Relaxed structures from a DFT study of cleavage through a sheet of Mo on Rh sites in the (111) plane of Rh (Fm-3m); 4.0 Mo per nm² or 1 per 4 primitive cells of the plane, neutral cell, cut between atomic planes 2.19 Å apart

They can include metastable forms, forms that only their symmetry keeps from distorting, and reference structures, such as a clean host or a free molecule. Many lattices were held, and may come from another functional. Learned potentials proposed many of the starting structures, and made any amorphous part.

A slab (1 Mo and 27 Rh atoms), relaxed in r2SCAN with the first 4 atoms held:
28
Lattice="5.3743 0 0 2.6871 4.6543 0 0 0 25.7" pbc="T T F"
Rh 1.344 0.775 12.832
Rh 4.031 0.775 12.832
Rh 2.687 3.102 12.832
Rh 5.374 3.102 12.832
Rh 1.344 0.775 6.292
Rh 4.031 0.774 6.3
Rh 2.686 3.103 6.3
Rh 5.375 3.103 6.3
Rh 2.688 1.551 8.445
Rh 5.374 1.551 8.445
Rh 4.031 3.877 8.445
Rh 6.718 3.878 8.446
Rh 1.344 2.327 10.618
Rh 4.031 2.326 10.627
Rh 2.687 4.653 10.618
Rh 5.375 4.653 10.618
Rh 6.718 3.878 14.975
Rh 2.688 1.551 15.052
Rh 5.374 1.551 15.052
Rh 4.031 3.877 15.052
Rh 4.031 2.326 17.241
Rh 0.007 0.003 17.251
Rh 2.681 0.003 17.251
Rh 1.344 2.319 17.251
Mo 1.344 0.775 19.316
Rh 4.031 0.794 19.405
Rh 2.703 3.093 19.405
Rh 5.358 3.093 19.405

A periodic cell of the crystal with a sheet of the guest (MoRh27), relaxed in r2SCAN:
{"group": "R-3m", "cell": {"a": 5.374, "c": 46.237}, "sites": [["Mo", "3a", 0, 0, 0], ["Rh", "6c", 0, 0, 0.1429], ["Rh", "6c", 0, 0, 0.2856], ["Rh", "6c", 0, 0, 0.4296], ["Rh", "9e", 0, 0.5, 0], ["Rh", "18h", 0, 0.5, 0.4285], ["Rh", "18h", 0.0003, 0.5002, 0.8571], ["Rh", "18h", 0.0013, 0.5007, 0.7139]]}
